Simulation summary

formula; symmetry; functional; remark; result; experiment
tetragonal Ca2Ni4AgP3; No. 115; r²SCAN; doubtful; density of states within about 0.2 eV of the Fermi level 0.486 states/eV per atom; -
monoclinic ZrAl6; No. 12; r²SCAN; -; density of states within about 0.2 eV of the Fermi level 0.544 states/eV per atom; -
tetragonal Hf2NbGe2; No. 127; HSE06; -; density of states within about 0.2 eV of the Fermi level 0.339 states/eV per atom; -
fluorite-type cobalt disilicide; -; r²SCAN; -; bulk modulus 199 GPa; CoSi2 (Fm-3m): bulk modulus 158 GPa (298 K, 660 A film on Si(100), from fitted C11 and C12, Brillouin scattering)